Simulation summary

RPBE on rescaled r²SCAN geometries predicts that interstitial H paired with interstitial O in CuAl2 (space group I4/mcm) (θ-phase structure, supercell of 96 sites, pair separation 2.90 Å, no shared host neighbors, H with 2 Al neighbors, O with 4 Al neighbors) (remark: not checked against measurements) has a binding energy (positive for attraction) of 0.051 eV.

r²SCAN gives a Si dangling bond (backed by three Si, a centre of the Pb family) with added OH near the interface of Si4O5N2/Si(001) interface (located in Si, interface 1 at a distance of 0.9 Å) (remark: one site in one model; the site was built around H, so may be tight; a lower structure may be missing; not checked against measurements) an Eb (positive if bound) relative to an isolated OH radical at fixed charge 0 of 3.88 eV, a binding energy (positive if bound) relative to a free OH radical (Fermi level at the VBM of Si) of 3.88 eV, a binding energy (positive if bound) relative to a free OH radical (Fermi level at mid-gap of Si) of 3.88 eV and a binding energy (positive if bound) relative to a free OH radical (Fermi level at the CBM of Si) of 3.88 eV.

ωB97M-V//ωB97X-D3(BJ) predicts that the gas-phase dissociation Ru(PhEt)(C4H6)⁺ → Ru(C4H6) + PhEt⁺ (PhEt: ethylbenzene, ligand: butadiene) (remark: not checked against measurements) has a dissociation energy (T = 0 K) of 5.50 eV.

r²SCAN+rVV10 gives t-Hf0.5Zr0.5O2:Co (P42/nmc) with 6.25% Co on the cation sublattice and 3.12% charge-compensating V_O on the O sublattice (0 GPa, Hf15Zr15Co2O62 quasirandom supercell, single configuration) (remark: not checked against measurements) a direction-averaged optical permittivity of 4.90.

HSE predicts that Hf0.75Zr0.25O2 (T phase, P42/nmc symmetry) (0 GPa, Hf24Zr8O64 quasirandom supercell, single configuration) (remark: not checked against measurements) has a direction-averaged optical permittivity of 4.54.

r²SCAN+rVV10 predicts that a single Cu adatom on Mo(100) (remark: this method missed its lab check on metal adatoms; the slab's magnetism may be an artefact) has an E_ads (vs. isolated atom, negative = bound) of -4.122 eV.

HSE predicts that interstitial H near the interface of SiO2 on Si0.75Ge0.25(110) strained to Si (distance to interface 2 = 5.2 Å, in a-SiO2, CN(O) = 1 at q = +1, CN(Si) = 1 at q = -1) (remark: one site in one model; a metastable level; this method missed its lab check; includes rebonding) has an offset ΔQ of the potential energy minima in the configuration coordinate diagram, 0/-1 of 8.0 amu^½ Å.

harmonic transition-state theory on optB88-vdW//rev-vdW-DF2 gives the surface reaction MoOCl2(a) → MoOCl(a) + Cl(a) on the Si termination of hexagonal MoSi2(10-11) (remark: the same calculation in rev-vdW-DF2 missed its lab check on barriers) a log₁₀ of the forward rate constant kf (s⁻¹) at 200 °C of 2.9, a log₁₀ of the forward rate constant kf (s⁻¹) at 300 °C of 4.6, a log₁₀ of the forward rate constant kf (s⁻¹) at 400 °C of 5.9 and a log10 of the reverse rate constant in s⁻¹ at 300 °C, per site at unit coverages of 4.5.